Calculated properties

Q: What does DFT (r2SCAN) give for Ca3LaZrNb3O12 (Pc)?
A: The bulk modulus B_0 is 170 GPa.

Q: What does DFT (r2SCAN) give for Sc16ZnGa7Al8 (Fm-3m)?
A: The bulk modulus B_0 is 82 GPa.

Task: estimate the r2SCAN+U result for NaMnMoO5 (Cm).
Answer: bulk modulus B_0 62 GPa

Q: What does DFT (r2SCAN) give for Sr2RhO5 (P2_1/c)?
A: The bulk modulus B_0 is 95 GPa.

Task: estimate the r2SCAN+U result for LuCu2O4 (I4_1/a).
Answer: bulk modulus B_0 182 GPa

Task: estimate the r2SCAN+U result for SrCu3O4 (Pm-3n).
Answer: bulk modulus B_0 154 GPa

Task: estimate the DFT (r2SCAN) result for FeSi (C2/m).
Answer: bulk modulus B_0 168 GPa
When FeSi (bcc-type cubic) is measured, the bulk modulus is 225 GPa (300 K).

Q: What does r2SCAN+rVV10 give for In2SnSe (R3m)?
A: The bulk modulus B_0 is 41 GPa.